formula	symmetry	case	theory	remark	result
lithium arsenide LiAs	P21/c	H_i^{0} defect, 32-atom simulation cell, Li-rich chemical potentials	HSE06	doubtful: it includes the strain energy of another functional's geometry	defect formation energy 1.4 eV
La-Pt-In-Ga compound LaPtInGa2	P4/nmm	(100) face, 8.8 Å thick film	r²SCAN	-	surface energy 1.1 J/m²
calcium tin oxide Ca2SnO4	Imma	Pb_Sn defect, substitution level 1/4	r²SCAN	-	substitution energy 2.5 eV
wurtsalt ZnZrN2	P3m1	(11-20) surface, 8.2 Å film	HSE06	-	mean distance to the nearest neighbour 1.970 Å; distance between the film's outermost nuclei 6.912 Å; shortest distance between two atoms 1.848 Å
Ca2Ta2O7	Fd-3m	Fe substituting for Ta, 1 in 8	r2SCAN+rVV10	-	substitution energy 7.5 eV
Fe11Co5	P4/mmm	neutral Fe vacancy (site 3 of 4), 32-atom cell, Fe-rich	PBEsol	-	defect formation energy 1.9 eV
platinum palladium telluride PtPdTe4	C2/m	(110) face, 4.0 Å thick film	r²SCAN	-	mean distance to the nearest neighbour 2.586 Å; distance between the film's outermost nuclei 2.676 Å; shortest distance between two atoms 2.550 Å
Ca3Au2AgIn3	P-62m	(10-10) surface, 20.5 Å film	HSE06	-	work function 3.2 eV
corundum-type Ti2O3	R-3c	-	LDA	-	density of states within about 0.4 eV of the Fermi level 0.585 states/eV per atom
Lu2S2Te	Immm	-	PET-OMat-S (machine-learned potential)	-	volume 28 Å³ per atom
Y-Mn-Sn compound Y6MnSn2	P-62m	(10-10) face, 20.9 Å thick film	HSE06	-	net moment 0.0 μB per atom
bismuth indium selenide BiIn3Se6	P21/m	Pb_In defect (site 2 of 3), substitution level 1/12	r²SCAN	doubtful	net spin moment of the cell 0.333 μB; largest spin moment on one atom 0.053 μB
magnesium tin telluride MgSn4Te5	R-3m	(11-20) face, 8.8 Å thick film	PBEsol	-	surface energy 0.3 J/m²
Ag2SnTe3	Cc	neutral Sn interstitial, 36-atom cell	PBEsol	-	largest shift of a host atom 2.108 Å
yttrium nickel germanide Y2NiGe6	Amm2	(010) face, 5.9 Å thick film	HSE06	-	calculated band gap 0.0 eV
ordered W0.25Mo0.75Se2	Imm2	W_Mo^{0} defect (site 1 of 2), 24 atoms per supercell, pure elements as reference	LDA	doubtful: it includes the strain energy of another functional's geometry	defect formation energy 0.4 eV
benitoite-type BaSi4O9	-	Nb_Si defect (6-fold site), substitution level 1/8	HSE06	-	calculated widest gap near the Fermi level 3.495 eV; calculated gap between filled and empty levels 1.835 eV; net spin moment of the cell 1 μB; largest spin moment on one atom 0.787 μB
indium gallium aluminum phosphide In2GaAl3P6	Pm	In_i^{0} defect, 24 atoms/cell	HSE06	-	calculated widest gap near the Fermi level 0.739 eV; calculated gap between filled and empty levels 0.000 eV
zirconium aluminum carbide Zr4AlC3	P63/mmc	C_Al^{0} defect, 48 atoms/cell	PBEsol	-	density of states within about 0.4 eV of the Fermi level 0.278 states/eV per atom
Ag-Al compound Ag2Al	P4/nmm	(110) face, 8.1 Å thick film	HSE06	doubtful	density of states within about 0.2 eV of the Fermi level 0.276 states/eV per atom
Rh-Pt-In compound RhPt3In	Cmcm	(001) face, 5.9 Å thick film	r²SCAN	-	work function 5.1 eV
La2IrAg	R-3m	(11-20) surface, 6.3 Å film	PBEsol	doubtful: the cells may differ in a second way, such as a distortion that only some of them made, so their differences needn't come from the stated change	surface energy 1.0 J/m²
K2Ni4Te3Se	Amm2	-	PBEsol	-	energy of formation -0.4 eV per atom
chromium gallium carbide Cr2GaC	R-3m	(11-20) face, 7.1 Å thick film	HSE12	-	net moment 1.3 μB per atom
Mg2IrZn2	C2/c	(100) surface, 9.1 Å film	r2SCAN-L	-	density of states within about 0.2 eV of the Fermi level 0.419 states/eV per atom
magnesium bismuth nitride Mg2BiN	R-3m	Bi_i^{0} defect, 28 atoms/cell	PBEsol	-	density of states within about 0.4 eV of the Fermi level 0.122 states/eV per atom
strontium bismuth oxide SrBiO3	R3	N_O defect (site 1 of 2), 4.17% N substitution	r²SCAN	-	calculated widest gap near the Fermi level 0.701 eV; calculated gap between filled and empty levels 0.596 eV
K2YO6I	Fm-3m	-	HSE06	-	calculated smallest direct gap 4.435 eV
Ti-Ag compound TiAg8	I4/mmm	-	r²SCAN	-	volume 17 Å³ per atom
cubic CaF2	-	Bi_Ca defect, substitution level 1/8	r²SCAN	-	net spin moment of the cell 1 μB; largest spin moment on one atom 0.321 μB
rubidium gold oxide Rb5Au3O2	Pbam	(100) face, 7.3 Å thick film	HSE06	-	mean distance to the nearest neighbour 2.676 Å; distance between the film's outermost nuclei 7.305 Å; shortest distance between two atoms 1.950 Å
Zr3Ag5	P4/mmm	(110) surface, 4.7 Å film	HISS	-	density of states within about 0.2 eV of the Fermi level 0.578 states/eV per atom